{"formula": "Cd1 S1", "sg": "P63mc, No. 186", "case": "substitutional Se on the S site (Se_S) (site 2 of 4), 1-in-24 replacement", "xc": "DFT (PBE)", "substitution energy E_sub [eV]": 0.10}